Relaxed structures from a DFT study of N on O's site in ZrSiO4 (I41/amd)

They can include metastable forms and reference structures, such as a clean host or a free molecule. Learned potentials proposed many of the starting structures, and made any amorphous part.

A periodic cell (NO119Si30Zr30, charge -1), relaxed in HSE06:
180
Lattice="-9.9342 3.3114 -8.982 3.3114 9.9342 8.982 9.9342 -3.3114 -8.982" pbc="T T T"
O 0.001 0.443 -16.796
Si 0.002 1.655 -15.716
O -1.215 1.657 -14.64
O 1.218 1.655 -14.64
Zr -3.311 1.655 -14.222
O 3.311 -0.44 -13.801
O 0 3.751 -13.143
Zr 0 1.654 -12.723
O -4.527 1.659 -12.302
O -2.096 1.661 -12.301
O 2.094 1.652 -12.306
O 2.095 4.967 -11.653
Zr 6.623 -1.654 -11.226
Si -3.312 1.655 -11.225
Si 3.313 1.652 -11.232
Zr 0.001 4.966 -11.221
O -0.002 0.437 -10.812
O -6.622 2.875 -10.81
O 0.001 2.868 -10.807
O 3.315 0.438 -10.153
O 3.311 2.869 -10.161
O 3.31 7.066 -10.159
O -3.309 2.871 -10.147
Si 0 1.65 -9.732
Si 6.614 1.655 -9.73
Zr -3.305 4.967 -9.723
Zr 3.314 4.968 -9.74
O 5.404 -1.662 -9.308
O 7.836 -1.657 -9.308
O -5.401 4.959 -9.304
O -1.207 4.966 -9.31
O 1.22 4.966 -9.315
O 5.412 4.972 -9.315
O -1.217 1.649 -8.658
O 1.218 1.647 -8.661
O 5.399 1.653 -8.652
O 1.219 8.285 -8.659
Si 6.621 -1.659 -8.231
Zr -3.31 1.654 -8.234
Zr 3.309 1.655 -8.238
Si -6.62 4.966 -8.234
Si 0.009 4.967 -8.223
Zr 3.31 8.282 -8.241
O 3.312 -0.443 -7.814
O -3.298 3.751 -7.809
O 3.334 3.75 -7.841
O -3.3 6.18 -7.808
O 3.334 6.186 -7.841
O 6.62 -0.442 -7.156
O 0.011 3.736 -7.173
O -6.624 3.75 -7.156
O 6.625 3.75 -7.16
O -6.623 6.181 -7.157
O 0.011 6.197 -7.172
O 6.628 6.188 -7.161
Si 3.34 4.968 -6.765
Zr -0.004 1.668 -6.735
Zr 6.621 1.658 -6.737
Si -3.293 4.965 -6.726
Zr -0.004 8.266 -6.735
O -2.104 1.642 -6.322
O 4.527 1.648 -6.321
O -4.53 1.658 -6.316
O 2.098 1.654 -6.321
O 8.717 1.653 -6.314
O -4.532 8.278 -6.313
O -2.105 8.291 -6.322
O 2.099 8.281 -6.322
O 4.528 8.287 -6.323
O -4.528 4.966 -5.669
O 2.109 4.967 -5.727
O 4.551 4.968 -5.696
O 8.713 4.97 -5.653
O -2.094 4.966 -5.638
Si 3.313 1.649 -5.242
Si -3.314 1.653 -5.24
Si 9.934 1.655 -5.239
Zr -6.616 4.966 -5.241
Zr 0.057 4.967 -5.165
Zr 6.601 4.966 -5.223
Si -3.315 8.282 -5.239
Si 3.313 8.286 -5.244
O 0.004 0.424 -4.81
O 6.623 0.438 -4.817
O -0.036 2.837 -4.842
O 6.627 2.865 -4.819
O -6.624 7.062 -4.821
O -0.036 7.098 -4.843
O 6.625 7.068 -4.821
O 0.004 9.512 -4.809
O 3.309 0.429 -4.169
O -3.317 2.864 -4.16
O 3.327 2.853 -4.163
O 9.934 2.87 -4.161
O -3.317 7.07 -4.159
O 3.326 7.081 -4.164
O -3.312 9.498 -4.162
O 3.309 9.505 -4.17
Zr 3.22 4.967 -3.755
Si -0.003 1.649 -3.742
Si 6.624 1.653 -3.74
Zr -3.297 4.967 -3.746
Zr 9.928 4.966 -3.742
Si -6.623 8.279 -3.747
Si -0.004 8.286 -3.743
Si 6.622 8.279 -3.742
N 1.227 4.968 -3.374
O -5.41 4.964 -3.329
O -1.268 4.967 -3.274
O 5.418 4.965 -3.329
O 7.847 4.965 -3.31
O 5.413 1.647 -2.66
O -1.218 1.652 -2.662
O 1.212 1.657 -2.665
O 7.841 1.655 -2.663
O -5.408 8.282 -2.669
O -1.218 8.283 -2.662
O 1.211 8.278 -2.665
O 5.409 8.286 -2.663
O 7.837 8.274 -2.665
Zr 3.313 1.671 -2.25
Si 0.012 4.968 -2.25
Zr 3.309 8.264 -2.252
Si 6.616 4.965 -2.247
Zr -3.31 8.276 -2.243
O -3.33 3.746 -1.816
O 3.335 3.737 -1.803
O 9.937 3.751 -1.824
O -3.33 6.187 -1.817
O 3.335 6.197 -1.803
O 9.935 6.184 -1.826
O -3.31 10.377 -1.826
O 6.623 3.751 -1.163
O 6.62 6.18 -1.164
O -0.002 10.374 -1.168
O -0.031 3.756 -1.138
O -0.032 6.18 -1.138
Si 3.315 4.967 -0.75
Si -3.31 11.595 -0.751
Zr 0 1.672 -0.747
Si 9.934 4.969 -0.749
Zr -0.001 8.264 -0.746
Zr 6.619 8.275 -0.749
O 2.097 1.655 -0.327
O -2.096 8.28 -0.328
O 2.093 8.281 -0.326
O 4.528 8.287 -0.325
O -2.111 4.965 0.338
O 2.097 4.968 0.329
O 4.526 4.966 0.339
O 8.717 4.971 0.326
O -4.526 11.594 0.324
O -2.095 11.595 0.327
Zr -0.007 4.968 0.74
Zr 6.621 4.965 0.749
Si 3.31 8.282 0.748
Si -3.31 8.28 0.75
O 0.002 2.872 1.177
O -0.004 7.064 1.179
O 6.619 7.062 1.168
O -0.008 9.493 1.17
O 3.31 7.065 1.824
O 9.934 7.062 1.828
O 3.309 9.495 1.828
Zr 3.307 4.967 2.24
Si 6.622 8.277 2.245
Zr -3.313 11.588 2.244
Si -0.008 8.281 2.251
O 1.216 4.967 2.668
O 1.211 8.28 3.323
O 5.406 8.275 3.32
O 7.837 8.277 3.322
Zr 3.308 8.281 3.739
O 3.31 6.183 4.16
O -0.001 10.372 4.819
Zr 6.622 8.28 5.241
O 2.094 8.28 5.658
O 4.527 8.277 5.658
Si 3.31 8.284 6.733
O 3.312 9.498 7.811
